Calculations on a 2D sheet of Bi$_2$Sb$_4$Se$_3$Te$_6$ (space group C2/m, #12) (number of layers: 1) with LDA yield an electron affinity of 4.38 eV. Calculations on MoO3 (space group P6/mmm) with SevenNet-l3i5 (machine-learned potential) yield a shear modulus (VRH average) of 88.92 GPa, an E$_{VRH}$ of 219.9 GPa, an elastic stiffness coefficient c$_{11}$ of 296.9 GPa, an elastic stiffness coefficient c$_{12}$ of 73.98 GPa, an elastic stiffness coefficient c$_{13}$ of 14.13 GPa and an elastic stiffness coefficient c$_{33}$ of 462.2 GPa. Calculations on the (100) surface of LaSiGeTaO8 (space group I-4m2) (3.5 Å film) with SevenNet-l3i5+D3(BJ) (machine-learned potential) yield a surface energy of 1.02 J m-2. Calculations on MnCoAl$_2$ (space group P4/mmm, #123) with PET-OMat-S (machine-learned potential) yield a volume per atom of 12.3 Å³/atom.